Computed values

trigonal Ba3 S1 Se2 [P-3m1, No. 164] by TASK => calculated widest gap near the Fermi level 3.473 eV, calculated gap between filled and empty levels 3.473 eV
monoclinic S6 Sb3 Sc1 [P21/m, No. 11], point defect In_Sc, substituted fraction x = 1/4 by HSE06+D3(BJ) => calculated widest gap near the Fermi level 1.230 eV, calculated gap between filled and empty levels 1.230 eV
hcp Ni [P63/mmc, No. 194], point defect Pt_Ni, substituted fraction x = 1/36 by r2SCAN => lattice constant a 2.455 Å, lattice constant c 4.097 Å, mean distance from the doped site to its 12 nearest neighbours 2.520 Å, change in volume per atom 1.596 %
orthorhombic Ga3 Ni4 Sn1 Sr2 [C222, No. 21], point defect Cu_Ni (site 2 of 3), substituted fraction x = 1/12 by HSE06 => substitution energy 0.22 eV
hexagonal C2 Cr4 P1 Zn1 [P-6m2, No. 187] by LDA => density of states within about 0.2 eV of the Fermi level 0.773 states/eV per atom
Hf2 Se6 Sn1, vanadium substituting for Sn in a sheet, substituted fraction x = 1/4 by HSE06 => lattice constant a 6.528 Å, height between the outermost atoms 3.155 Å, mean distance from the doped site to its 6 nearest neighbours 2.552 Å, change in area per atom -1.564 %
monoclinic Al2 As8 Ga5 In1 [C2, No. 5] by r2SCAN => hole mass (harmonic mean over directions) 0.156 m_e, energy of mixing from In3AlAs4 and Ga3AlAs4 in the I-42m structure 7.905 meV/atom
hexagonal ZrO [P-62m, No. 189], point defect Lu_Zr (6-fold site), substituted fraction x = 1/18 by r2SCAN => lattice constant a 5.314 Å, lattice constant c 3.170 Å, mean distance from the doped site to its 6 nearest neighbours 2.287 Å, change in volume per atom 0.405 %
monoclinic Al2 In3 N3 P2 [Cm, No. 8] by PET-MAD-S 1.6 (machine-learned potential) => formation energy -0.46 eV per atom
TiRhCo2 [P4/mmm], Fe substituting for Rh, 1 in 8 by r2SCAN+rVV10 (remark: doubtful: the cells may be in different spin or electronic states, so their differences needn't come from the stated change) => density of states within about 0.4 eV of the Fermi level 0.661 states/eV per atom, net spin moment of the cell 23.33 μB
Ba2IrGaN [P4/mmm], Sr substituting for Ba, 1 in 12 by r2SCAN => density of states within about 0.4 eV of the Fermi level 0.579 states/eV per atom
monoclinic Cd2 Mg1 O8 Zn5 [Pm, No. 6], point defect V_O^{×} (site 3 of 8), vs. pure elements, 32 atoms/cell by PBEsol => formation energy 1.90 eV
orthorhombic Au1 La2 Rh2 (110) [Cmmm, No. 65], 7.6 Å thick by MACE-MPA-0 (machine-learned potential) => surface energy 1.01 J/m²
Na2CN2 [C2/m], (010) surface, 9.9 Å film by r2SCAN+rVV10 (remark: doubtful: it includes the strain energy of another functional's geometry) => surface energy 0.44 J/m²
AlIn2GaTeSeS2 [Pm] by TASK => electron effective mass 0.36 electron masses
triclinic Br1 Cl5 Li1 Na1 Pb2 [P1, No. 1] by PET-OMat-S+D3(BJ) (machine-learned potential) => bulk modulus 21 GPa